Task: estimate the r2SCAN meta-GGA result for MgWO4 (space group P2/c).
Answer: Vzz at the Mg nucleus 0.43 ×10²¹ V/m², electric field gradient asymmetry η at the magnesium nucleus 0.22, absolute value of eQV_zz/h at the magnesium nucleus 2.07 MHz, frequency of the uppermost Mg NQR line 0.616 MHz, Vzz at the W nucleus 22.8 ×10²¹ V/m² and electric field gradient asymmetry η at the tungsten nucleus 0.41

Q: What does r2SCAN meta-GGA give for LaGaSnGe (lanthanum gallium tin germanide) (space group Pmmm, #47)?
A: The Vzz at the La nucleus is -3.19 ×10²¹ V/m², the electric field gradient asymmetry η at the lanthanum nucleus is 0.65, the absolute value of eQV_zz/h at the lanthanum nucleus is 15.9 MHz, the frequency of the uppermost La NQR line is 3.25 MHz, the Vzz at the Ga nucleus is 5.65 ×10²¹ V/m² and the electric field gradient asymmetry η at the gallium nucleus is 0.45.

Q: What does r2SCAN meta-GGA give for Ca2Rh4AlSi3 (calcium rhodium aluminum silicide) (space group P-4m2, #115)?
A: The Vzz at the Ca nucleus is 1.05 ×10²¹ V/m², the electric field gradient asymmetry η at the calcium nucleus is 0.20, the absolute value of eQV_zz/h at the calcium nucleus is 1.03 MHz, the frequency of the uppermost Ca NQR line is 0.220 MHz, the Vzz at the Al nucleus is -0.62 ×10²¹ V/m² and the electric field gradient asymmetry η at the aluminum nucleus is 0.00.

Task: estimate the r2SCAN meta-GGA result for Hf3Se (hafnium selenide) (space group Cmcm, #63).
Answer: Vzz at the Se nucleus -5.85 ×10²¹ V/m² and electric field gradient asymmetry η at the selenium nucleus 0.59